Computed values

YMgTa2N4 [P-3m1] | the learned potential PET-MAD, at its own relaxed structure and not DFT's | volume by a learned potential 11.22 Å³ per atom | formation energy by a learned potential -1.459 eV per atom | energy above rivals by a learned potential 80 meV per atom
Li2Ni3H4 [I4/mmm] | DFT (r2SCAN) | density 5.23 g/cm³ | cohesive energy 3.07 eV/atom | states at Fermi level 0.21 per eV per atom
Tl2PbHfSe4 [C2/c] | r2SCAN+rVV10 | net moment 0.00 μB/atom
alpha-LiAlH4 [P21/c] | evGW0 from r2SCAN | least direct gap by evGW0 8.17 eV
TaRe2B6 [Cmcm] | DFT (r2SCAN) | net moment 0.00 μB/atom
LaTiO3 [R-3c] | DFT (PBE) | largest atomic moment 0.10 μB | magnetisation 0.03 T | size of the spin polarisation at Fermi level 9 % | lead of parallel spins over the best other order 1 meV per magnetic atom; vs experimental value: LaTiO3 (orthorhombic, Pnma): ordered moment = 0.46 μB (for Ti); LaTiO3 (phase not stated): saturation moment per atom = 0.0014 μB (polycrystal, 4.2 K, weak ferromagnet, approximate value)
Y2Cr3O12 [R32] | r2SCAN+U | density 2.61 g/cm³ | energy above competing phases 36 meV/atom
Fe4ZrN5 [R3m] | DFT (r2SCAN) | density 5.55 g/cm³ | energy above competing phases 68 meV/atom | cohesive energy 5.29 eV/atom
CsFe2Sb2O7 [P1] | r2SCAN+U | largest atomic moment 3.95 μB | magnetisation 0.00 T | lead of parallel spins over the best other order -7 meV per magnetic atom
Li2MnV3O8 [R3] | r2SCAN+U | energy of formation -2.41 eV/atom
LiBe2AlS4 [Pc] | DFT (PBE) | volume 17.0 Å³/atom
LiCo2O4 [Imma] | r2SCAN+U | density 4.86 g/cm³ | energy above competing phases 156 meV/atom
MgNi2RuB2 [P6222], spin polarization neglected | DFT (r2SCAN) | bulk modulus 209 GPa
MnOs [P63/mmc] | DFT (r2SCAN) | density 14.99 g/cm³ | cohesive energy 5.70 eV/atom | states at Fermi level 0.774 per eV per atom
Lu2Cu2Se3S [P21] | r2SCAN+D4 | net moment 0.00 μB/atom
Ta2NbSi [I-4] | DFT (PBE) | net moment 0.00 μB/atom
Na2WTcO6 [P21/m] | r2SCAN+rVV10 | net moment 0.00 μB/atom
4H-BaGeO3 | DFT (r2SCAN) | volume 12.8 Å³/atom
jadeite (NaAlSi2O6) [C2/c], compare: mixture | LDA against the same mixture | energy in LDA above the mixture of its competing phases -43 meV per atom
Na2GeVO5 [P4/nmm] | a test of r2SCAN+U's magnetic order (no splitting calculated) | mean altermagnetic splitting in HSE06 0.000 eV
Mg4SiTe2 [P3m1] | r2SCAN+rVV10 | density 3.18 g/cm³ | energy above competing phases 60 meV/atom | cohesive energy 3.05 eV/atom
Ca2AcRuO6 [P21] | DFT (r2SCAN) | volume 13.6 Å³/atom
CsFe4S4I [Cmmm] | DFT (r2SCAN) | energy of formation -0.78 eV/atom
Cs2CoAl2O5 [R-3m] | r2SCAN+U | largest atomic moment 2.30 μB | magnetisation 0.00 T | lead of parallel spins over the best other order -1 meV per magnetic atom
Ra2BaWO6 [C2/m] | DFT (r2SCAN) | density 8.23 g/cm³ | cohesive energy 5.85 eV/atom
Hf2PoBr6 [C2/m] | r2SCAN+rVV10 | net moment 0.00 μB/atom
Li8Mn2Pt3RuO16 [P1] | r2SCAN+U (remark: the magnetic order is undecided) | net moment 0.27 μB/atom
BeFe2O4 [Fd-3m] | PBE+U | largest atomic moment 3.89 μB | magnetisation 0.00 T | lead of parallel spins over the best other order -22 meV per magnetic atom
TaPtSi [P-62m] | DFT (PBE) | density 14.51 g/cm³ | energy above competing phases 44 meV/atom | cohesive energy 6.74 eV/atom | states at Fermi level 0.58 per eV per atom
Na2PdP [R3m] | DFT (PBEsol) (remark: metallic, and in good metals electrons carry most of the heat) | Debye mean of the sound speeds 2.50 km/s | highest sound speed in any direction 5.61 km/s | lowest sound speed in any direction 1.82 km/s | acoustic impedance of a polycrystal 16.3 MRayl | least lattice thermal conductivity at 300 K by Cahill's model 0.65 W/(m K)
CuCl [P3], spin polarization neglected | DFT (r2SCAN) | energy of formation -0.52 eV/atom; vs experimental value: CuCl (F-43m): formation enthalpy = -137.2 kJ/mol
K2MgSiS4 [C2] | DFT (r2SCAN) | density 1.98 g/cm³ | energy above competing phases 36 meV/atom | cohesive energy 3.84 eV/atom